Computed values

CuPSe (Pnma) | DFT-PBEsol | density ρ 5.07 g/cc | energy relative to competing phases 6 meV/atom | N(E$_F$) 0.24 per eV per atom
Ge32SbSe31 (Pm-3m) | DFT-r2SCAN | density ρ 5.72 g/cc | energy relative to competing phases 110 meV/atom | E$_{coh}$ 3.32 eV per atom | N(E$_F$) 0.11 per eV per atom
SrIn (Cmcm) | DFT-r2SCAN | density ρ 4.75 g/cc | energy relative to competing phases -25 meV/atom | E$_{coh}$ 2.66 eV per atom | N(E$_F$) 0.47 per eV per atom
CrO$_6$Zr$_2$ (P$\bar{1}$) | r2SCAN+U+rVV10 | density ρ 6.36 g/cc | energy relative to competing phases 161 meV/atom